## Ba2Ti3O8 in C2/m, (100) surface, ending in Ba over O, from the bulk band edges
DFT-HSE06 results
conduction band minimum below the vacuum level: -0.97 eV